According to r²SCAN+rVV10, monoclinic Ba₂UTiS₆ (space group C2/m, #12) has a net magnetic moment of 0.2 μB per atom.
According to DFT (r2SCAN), orthorhombic LaNiAl₃ (space group Pnma, #62) has a mean interband ε2 from 800 to 2500 nm of 34.
At the DFT (r2SCAN) level, orthorhombic V₁₁Ga (space group Immm, #71) shows a calculated band gap of 0.0 eV.
According to r²SCAN+rVV10 shifted to the HSE06 gap, triclinic Te₂O₃F₂ (space group P-1, #2) has a refractive index at 589 nm (at 40° from a) of 2.02, a refractive index at 589 nm (at 35° from c) of 2.09 and a refractive index at 589 nm (at 36° from b) of 2.14.
According to DFT (r2SCAN), monoclinic Y₂Cu₂Al₃ (space group C2/m, #12) has a bulk modulus of 90 GPa.
At the DFT (r2SCAN) level, LaZn3 (space group R-3m) shows a formation energy of -0.3 eV per atom.
At the DFT (r2SCAN) level, AgF2 (space group I4/mcm) shows an energy above hull of 23 meV/atom, a cohesive energy of 2.85 eV/atom and a density of 5.85 g/cm³. Measurements on AgF2 (orthorhombic, Pbca) find a density of 5.942 g/cm³.
At the DFT (r2SCAN) level, tetragonal Sr₂Ag₄AlSn₃ (space group P-4m2, #115) shows a plasma frequency of 5.08 eV, a rms Fermi velocity of 7.66 ×10⁵ m/s, a resistivity times mean free path of 14.9 ×10⁻¹⁶ Ω m², a lowest plasma frequency of 4.41 eV, a highest plasma frequency of 5.39 eV and a resistivity times mean free path along best axis of 13.1 ×10⁻¹⁶ Ω m².
At the r²SCAN+rVV10 shifted to the HSE06 gap level, monoclinic CsRb₂BAs₂ (space group C2/c, #15) shows a refractive index at 589 nm (at 51° from c) of 2.12, a refractive index at 589 nm (along b) of 2.12 and a refractive index at 589 nm (at 30° from a) of 3.17.
At the DFT (r2SCAN) level, ScInGa2 (space group P4/mmm) shows an interband ε2 (3 eV) of 13 and an interband ε2 (5 eV) of 8.3.
According to DFT (r2SCAN), tetragonal CmPdCuSi₂ (space group I-4m2, #119) has a nearest neighbours (Si–Si) of 2.35 Å, a nearest neighbours (Cu–Si) of 2.44 Å, a nearest neighbours (Pd–Si) of 2.44 Å and a nearest neighbours (Cm–Si) of 3.11 Å.
At the r²SCAN+U level, calcium ferrite-type NaTi₂O₄ shows an interband ε2 (0.5 eV) of 0.14, an interband ε2 (0.75 eV) of 0.64, an interband ε2 (1 eV) of 1.1, an interband ε2 (1.25 eV) of 1.1, an interband ε2 (1.5 eV) of 1.1 and an interband ε2 (2 eV) of 0.64.